DFT results

Task: estimate the DFT (PBEsol) result for GaInS3 (No. 169) (+1% isotropic strain within the (0001) plane).
Answer: conduction-band effective mass 0.22 m0

Task: estimate the r²SCAN+D3(BJ) result for CuSiO3 (No. 51) (ε_biax = -2.4% in the (001) plane, all other strains zero) (remark: not the ground state; doubtful).
Answer: conduction-band effective mass 2.10 m0

Task: estimate the DFT (PBEsol) result for Pb5STe4 (R-3m) (+2.25% biaxial strain in the (11-20) plane).
Answer: conduction-band effective mass 0.13 m0

Q: What does rev-vdW-DF2 give for PdSiSe3 (No. 12) (uniaxial strain ε = -2% along [100])?
A: The conduction-band effective mass is 0.32 m0.

Task: estimate the EV93 result for C5FeSe5 (No. 15).
Answer: conduction-band effective mass 3.59 m0

Q: What does r2SCAN meta-GGA give for Mg3Hg2S5 (I-4m2) (on the lattice of Mg3Hg2Se5)?
A: The conduction-band effective mass is 0.21 m0.

Q: What does r²SCAN+D3(BJ) give for C2H7N3S2 (No. 2)?
A: The conduction-band effective mass is 1.70 m0.

Task: estimate the BLYP result for wolframite-type WMgO4 (No. 13) (+1% isotropic strain within the (001) plane).
Answer: conduction-band effective mass 2.05 m0

Q: What does DFT (PBEsol) give for ScBiO3 (Cc) (+0.75% uniaxial strain along [001])?
A: The conduction-band effective mass is 0.52 m0.

Task: estimate the r2SCAN meta-GGA result for CoRh3Sb4S4 (R3) (remark: doubtful).
Answer: conduction-band effective mass 2.13 m0

Q: What does r2SCAN meta-GGA give for PbIn2CaCl6 (No. 146)?
A: The conduction-band effective mass is 1.29 m0.

Task: estimate the TASK result for SnGe5Se5Te (No. 156).
Answer: conduction-band effective mass 0.23 m0

Q: What does DFT (PBEsol) give for CaH2F4 (Fddd)?
A: The conduction-band effective mass is 0.57 m0.

Q: What does MS2 give for WMo3S2Te6 (Imm2) (+1.5% biaxial strain in the (010) plane, other dimensions held)?
A: The conduction-band effective mass is 0.58 m0.

Q: What does rVV10 give for Bi2Y2Te3S3 (Pm)?
A: The conduction-band effective mass is 0.37 m0.

Q: What does rSCAN give for beta-NaN3?
A: The conduction-band effective mass is 1.51 m0.

Q: What does r2SCAN meta-GGA give for Mg2SnSi2O8 (C2/m)?
A: The conduction-band effective mass is 0.41 m0.

Q: What does TASK give for ZnLiNaS2 (No. 156)?
A: The conduction-band effective mass is 0.29 m0.

Task: estimate the HSE06 hybrid DFT result for orthorhombic SnSrO3 (No. 62).
Answer: conduction-band effective mass 0.34 m0

Task: estimate the r2SCAN meta-GGA result for ZrCdSi2O7 (No. 5) (uniaxial strain ε = -3% along [100]).
Answer: conduction-band effective mass 0.57 m0

Q: What does HSE06 hybrid DFT give for ordered Mg0.5Hg0.25Zn0.25Te (No. 8)?
A: The conduction-band effective mass is 0.14 m0.

Q: What does r2SCAN meta-GGA give for Mg3Cd3S2Se4 (No. 156) (uniaxial strain ε = -1% along [11-20])?
A: The conduction-band effective mass is 0.19 m0.

Task: estimate the HSE06 hybrid DFT result for ZnTe (shear strain of +2.4% between the [110] and [001] directions).
Answer: conduction-band effective mass 0.11 m0
In experiments on unstrained ZnTe (cubic, F-43m), the electron mass is 0.122 m_e.

Q: What does HSE06+D3(BJ) give for PdTe2Br6 (No. 2) (pressure: 6 GPa)?
A: The conduction-band effective mass is 0.45 m0.

Task: estimate the N12 result for BeZn3S3Se (Cm).
Answer: conduction-band effective mass 0.23 m0

Q: What does r2SCAN meta-GGA give for Pt3NiO8 (No. 164) (+0.75% isotropic strain within the (0001) plane)?
A: The conduction-band effective mass is 1.98 m0.

Q: What does r2SCAN meta-GGA give for C10H6Cl2N2S2 (No. 2)?
A: The conduction-band effective mass is 1.10 m0.

Q: What does r²SCAN+rVV10 give for C4H9N (No. 14) (shear strain of +6.75% between the [100] and [010] directions) (remark: doubtful: the cell may not be fully relaxed)?
A: The conduction-band effective mass is 1.27 m0.

Task: estimate the BEEF-vdW result for TaCa2ScO6 (No. 225) (constrained to the ScPb2TaO6 lattice).
Answer: conduction-band effective mass 0.62 m0

Task: estimate the BEEF-vdW result for BiCuRb2Cs3Sb (No. 160) (pressure: 6 GPa).
Answer: conduction-band effective mass 0.48 m0

Q: What does r2SCAN meta-GGA give for Ga3AlN4 (Cm)?
A: The conduction-band effective mass is 0.22 m0.

Task: estimate the r²SCAN+D3(BJ)-ATM result for BaSbTe2F (No. 14).
Answer: conduction-band effective mass 0.35 m0